DFT results

Within r2SCAN+rVV10, Ca₇Hg₅O₆Br₁₂ (space group Pm) is found to have a net spin moment of 0.00 Bohr magnetons per atom. Within r2SCAN, Ti₂TaSb (space group Fm3̄m) is found to have a net spin moment of 0.00 Bohr magnetons per atom.